Computed values

With HSE06, we obtain for a free-standing 2D crystal of Mg2MnCl6 in No. 12 (1 layer) a magnetic moment of 0.56 μB/atom.
Calculations on CsNiBr3 in No. 194 with optPBE-vdW yield a magnetic moment of 0.40 μB/atom.
Calculations on a (11-20)-oriented ScVO3 surface in No. 148 (7.7 Å film) with PBEsol yield a magnetic moment of 0.40 μB/atom.
Calculations on a slab model of the (110) surface of MnRhTe (about 11 Å thick (on the ordered crystal's own axes), with Fe for the outermost Mn) with HSE06 yield a magnetic moment of 1.47 μB/atom.
Calculations on a (110)-oriented Ca2RuRhO6 surface in No. 12 (8.9 Å film) with HSE06 yield a magnetic moment of 0.17 μB/atom.
Calculations on Mn3FeBC3 in No. 6 with LDA yield a magnetic moment of 0.78 μB/atom.
With HISS, we obtain for a slab model of the (110) surface of WIr3Co2 (about 8 Å thick (on the ordered crystal's own axes), with Ni for the outermost Co) (remark: doubtful: the run may have ended in a false, metastable or unconverged electronic or spin state) a magnetic moment of 0.74 μB/atom.
With r2SCAN+D3(BJ)+SOC, we obtain for a sheet of PbMnBr4 in P2/m (1 layer) a magnetic moment of 0.83 μB/atom.
Calculations on TaMn2Fe2Cd in No. 5 with AM05 yield a magnetic moment of 0.76 μB/atom.
Calculations on Co2Pt2NiRh2 in No. 6 with PBEsol yield a magnetic moment of 0.73 μB/atom.
Calculations on a (100)-oriented GdFe2B2 surface in No. 139 (3.6 Å film) with PBEsol yield a magnetic moment of 2.13 μB/atom.
With OFR2, we obtain for MnPdNi6 in No. 187 a magnetic moment of 0.97 μB/atom.